LAK on r²SCAN geometries run on amorphous InGaZnO4 (cooled at 270 K/ps), O atom (bonded to 1 In and 3 Zn; 3.99 Å from the defect) at an O vacancy holding two H (charge +2; as one H on metal and a hydroxyl; the missing O was bonded to 3 Zn; nearest metals Zn at 1.8 Å, Zn at 2.2 Å, Zn at 2.5 Å, Zn at 3.2 Å and In at 3.7 Å) (remark: such values missed their lab check; a learned potential made the glass) finished: electric quadrupole coupling constant C_Q of the O-17 nucleus = -0.94 MHz
rev-vdW-DF2 run on hydroxylated α-cristobalite SiO2(101) (single silanols, 4.9 OH/nm²), band of the O-H stretch of OH bonded to Si (3 modes per cell) at the reacting site before the step O-H* + SiPh(OMe)3 → O-SiPh(OMe)2* + MeOH, cell covering 1.6 square nanometres finished: d_avg of the bonds involved in the stretching mode = 0.976 Å